{"compound": "orthorhombic La₂YScO₆", "space_group": "Amm2, no. 38", "system": "at 5 GPa", "method": "HSE06", "calculated direct gap Eg,dir [eV]": 5.211}
{"compound": "Sn2S3Se", "space_group": "Cm", "system": "+0.75% biaxial strain in the (100) plane", "method": "PBE+D3(BJ)", "distance from selenium to the furthest atom in its first coordination sphere [Å]": 2.704, "perpendicular strain ε⊥ along the (100) normal [%]": -0.758}
{"compound": "tetragonal Ba₂NbSnO₆", "space_group": "P4/mmm, no. 123", "method": "PBE", "E_f [eV per atom]": -2.53}
{"compound": "rhombohedral CuAlO₂", "space_group": "R-3m, no. 166", "method": "SevenNet-0 (machine-learned potential)", "E_f [eV per atom]": -1.86}
{"compound": "cubic LuYOsCu", "space_group": "F-43m, no. 216", "system": "on the lattice of LuYOsAg", "method": "PBEsol", "DOS within ~0.2 eV of EF [states/eV per atom]": 0.557, "average Fermi velocity [10⁵ m/s]": 5.491}
{"compound": "orthorhombic Fe₂Ir₃PdNi₂", "space_group": "Pmm2, no. 25", "method": "PBE", "remark": "not the ground state; doubtful", "DOS within ~0.2 eV of EF [states/eV per atom]": 1.017}
{"compound": "FeVO3", "space_group": "R3c", "system": "+1.5% biaxial strain in the (0001) plane", "method": "r2SCAN", "a-axis length [Å]": 5.124, "c-axis length [Å]": 13.38, "crystallographic density Dx [g/cm3]": 5.068, "average nearest-neighbor distance ⟨dNN⟩ [Å]": 1.960, "shortest Fe–neighbor distance in the first coordination shell [Å]": 2.003, "distance from iron to the furthest atom in its first coordination sphere [Å]": 2.175}
{"compound": "tetragonal Mn₆GeSi", "space_group": "P4/mmm, no. 123", "method": "PET-OMat-S (machine-learned potential)", "remark": "not the ground state", "lowest zone-centre optic mode frequency (negative when imaginary) [cm^-1]": 161.4}
{"compound": "tetragonal BaSrTi₂O₆", "space_group": "P4/mmm, no. 123", "system": "+4.5% shear strain between [110] and [001]", "method": "r2SCAN", "remark": "doubtful", "mh* (harmonic average over directions) [m_0]": 1.208}
{"compound": "gamma-TiCu", "space_group": "P4/nmm", "system": "+0.75% uniaxial strain along [110]", "method": "EAM (force field)", "E(ε) − E(0) [meV atom⁻¹]": 0.239, "uniaxial tensile stress (negative in compression) [GPa]": 0.771}
{"compound": "CdI2-type PtSe₂", "method": "rev-vdW-DF2", "DOS within ~0.2 eV of EF [states/eV per atom]": 0.213, "average Fermi velocity [10⁵ m/s]": 4.028}
{"compound": "Sc2InAlO6", "space_group": "R3", "system": "+1% biaxial strain in the (0001) plane", "method": "PBEsol", "E(ε) − E(0) [meV atom⁻¹]": 2.545, "average in-plane stress (tensile positive) [GPa]": 3.940}